Calculated properties

Q: What does PBEsol give for the band of the symmetric C-H stretch of CH3 bonded to N (2 modes per cell) at the reacting site after the step SiMe3(NMe2) → SiMe3* + NMe2* on dehydroxylated α-quartz SiO2(0001) with a siloxane-bridge termination (1.4 nm² cell) (remark: not checked against measurements; the product may have lower forms)?
A: The out-of-plane IR intensity per cell is 43 km/mol.